{"compound": "surface reaction Si₂H₆* → SiH₃SiH₂* + H* over CoSi(100) (Co/Si termination) at a Me-amd coverage of 3.2 per nm²", "system": "1.56 nm² cell, Me-amd: N,N'-dimethylacetamidinate", "method": "harmonic transition-state theory on optB88-vdW//rev-vdW-DF2", "remark": "the same calculation in rev-vdW-DF2 missed its lab check on clean surfaces' barriers; the layer rearranges into a lower form than its reference; the layer has a lower arrangement that the search missed", "log10 of the backward rate constant in s⁻¹ (300 °C, per site at unit coverages)": 12.3}